Computed values

| Crystal | Space group | Functional | Remark | Sc<sub>5</sub>InN<sub>6</sub>–Y<sub>5</sub>InN<sub>6</sub> mixing energy (C2/m endmembers as reference) [meV/atom] |
|---|---|---|---|---|
| InN<sub>6</sub>ScY<sub>4</sub> | Cm | LDA | doubtful: it includes the strain energy of another functional's geometry | 27.58 |